Computed values

Task: estimate the PBEsol result for randomly placed Al vacancies in PtAl (P213) (6.2 per 100 lattice sites, or 12% of the Al sites).
Answer: theoretical density 12.9 g/cm³ and volume change relative to the perfect crystal with the same number of lattice sites (uncertainty at least 0.5 percentage points) -2.6 %